Calculated properties

At the HSE06-D3(BJ)//r2SCAN+rVV10 with a CCSD(T) cluster correction level, the reaction Si-O-H* + AlMe3 → Si-O-AlMe2* + CH4 (next cycle's ligand exchange; following O-H* + SiCl4 → O-SiCl3* + HCl and then O-SiCl3* + H2O → O-SiCl2(OH)* + HCl and then O-SiCl2(OH)* + H2O → O-SiCl(OH)2* + HCl and then O-SiCl(OH)2* + H2O → O-Si(OH)3* + HCl; the grafted Si is bonded to one O of the surface) on α-cristobalite SiO₂(101) slab with 4.9 single Si–OH groups per square nanometer of surface (1.63 nm² cell) (remark: not checked against measurements) shows an energy of adsorption of the unreacted species (exothermic taken as negative) of -1.21 eV, an energy of reaction ΔEr (reactants and products both separated) of -2.16 eV, a pre-desorption reaction energy E_rxn (vs. separated reactants) of -2.31 eV and an energy required to desorb the gaseous product of 0.14 eV. At the HSE06-D3(BJ)//r2SCAN+rVV10 with a ωB97M-V cluster correction level, the etch step (*Ge)2(*GeH)Ge• + HCl(g) → (*Ge)2(*GeH)GeCl + H(g) (the dangling bond taking Cl from HCl) on (2×1)-reconstructed Ge(100) surface with each dimer atom capped by a single H (1.28 nm² cell) (remark: not checked against measurements) shows an adsorption energy of the pre-reaction complex (negative if exothermic) of -0.21 eV, an energy of reaction for infinitely separated reactants and products of 0.79 eV, an energy change on forming the adsorbed products from the separated reactants of 0.87 eV and an E_des of the gaseous product of -0.08 eV.